Calculated properties

| compound | space group | case | functional | remark | result |
|---|---|---|---|---|---|
| IrTiP | Pnma | P_{Ti}^0 defect, 24-atom simulation cell | DFT (r2SCAN) | - | N(E) within ~0.4 eV of EF 0.374 states/eV per atom |
| rhombohedral LAO | R-3c | As_{O} defect, site fraction 1/24 | DFT (r2SCAN) | - | net magnetic moment of the simulation cell (spin only) 1 μ_B; maximum local spin moment 0.326 μ_B |
| LaSO | Cmce | (110) surface, 8.0 Å film | DFT (r2SCAN) | - | IP 3.9 eV |
| Rh3NbTi2 | P4/mmm | - | r2SCAN+SOC | doubtful: it includes the strain energy of another functional's geometry | formation energy from the elements -0.7 eV per atom |